Computed values

When a Ti atom (bonded to 1 H at 1.96 Å, 2 C at 2.07 Å and 2 Al at 2.86 to 2.99 Å; bonded to the added H; 2.2 Å into the electrode from the electrode's other outer plane) at interstitial H (4.0 Å into the electrode from the electrode's outer plane) in a stack of amorphous HfO2 capacitor with Ti3AlC(001) electrodes is calculated with LAK ΔSCF on r2SCAN geometries (remark: atoms' shifts narrowly missed their lab check; one small model of the interface; the stack's own moments are left out), the core-level Ti 2p binding-energy shift (relative to the same atom without the defect) is -0.05 eV.

We ran HSE06 ΔSCF on r2SCAN geometries on a defect pair of Ge on the Al site and Ti on the Al site (GeAl–TiAl) in wurtzite AlN (P63mc, hexagonal) (charge -2, atom: Ti with 4 N at 1.89 to 2.33 Å and 1 Ge at 2.40 Å, part of the defect) (remark: such values missed their lab check, which had only other elements) and found that its core-level Ti 2p binding-energy shift (relative to Ti on Al's site at charge +1) is -5.22 eV.

When Ti on Mg's site next to interstitial H in MgO (Fm-3m) (charge +1, atom: Ti with 1 H at 1.56 Å and 6 O at 2.08 to 2.10 Å, part of the defect) is calculated with r2SCAN ΔSCF (remark: such values missed their lab check, which had only other elements), the core-level Ti 2p binding-energy shift (relative to Ti on Mg's site at charge +2) is -1.91 eV, the initial-state part of the Ti 2p shift (relative to Ti on Mg's site at charge +2) is -1.88 eV and the final-state (screening) part of the Ti 2p shift (relative to Ti on Mg's site at charge +2) is -0.03 eV.